formula, symmetry, method, result
C36H36Fe2O2S2Sn, P1, r²SCAN+rVV10, "electrons per atom (filled shells, H 1s) 0.6; band centre from the valence band top (filled shells, H 1s) -6.29 eV; electrons per atom (filled shells, C 2p) 2.9; band centre from the valence band top (filled shells, C 2p) -5.12 eV; electrons per atom (filled shells, O 2p) 4.8; band centre from the valence band top (filled shells, O 2p) -3.51 eV"
yttrium aluminum germanide (Y3Al2Ge4), P-1, r²SCAN, nearest neighbours (Al–Ge) 2.49 Å; nearest neighbours (Y–Ge) 2.94 Å
barium uranium copper arsenide (Ba2UCu2As4), C2/m, r²SCAN+rVV10, calculated band gap 0.0 eV
sodium chromium hafnium sulfide (Na2CrHf2S6), C2/m, r²SCAN, electron density of states mass 2.2 m_e; effective density of conduction states at 300 K 8.5e+19 per cm³; distance to the next conduction band of its spin 0.03 eV; hole mass 3.8 m_e; hole density of states mass 5.6 m_e; effective density of valence states at 300 K 3.3e+20 per cm³
sodium gold uranium telluride (Na2Au2UTe4), C2/m, r²SCAN+rVV10, formation energy -0.7 eV per atom
C12H8Br2FeN4, Pnnm, r²SCAN+rVV10, mean Bader charge (Fe) 1.31 e; mean Bader charge (C) 0.36 e; mean Bader charge (N) -1.30 e; mean Bader charge (H) 0.11 e; mean Bader charge (Br) -0.64 e
plutonium osmium hydride (PuOsH5), Cmcm, r²SCAN, mean electron effective mass 4.50 electron masses
CaRhAs, I4/mmm, r²SCAN, wavelength (dip in reflectance) 600 nm; reflectance (dip in reflectance) 39 %
Li3RaAs2, C2/m, r²SCAN, volume 22 Å³ per atom
FeHBr4, Cc, r²SCAN+U+rVV10, largest spin moment within a sphere 3.84 μB; best other order less best altermagnet -2.8 meV per magnetic atom
Rb7H5Se, Cmcm, r²SCAN+rVV10, mean Bader basin volume (Rb) 32.1 Å³; mean Bader basin volume (H) 21.4 Å³; mean Bader basin volume (Se) 49.8 Å³
Ti-Ta-Co compound Ti5TaCo6, Immm, r²SCAN, states at the Fermi level 0.63 per eV per atom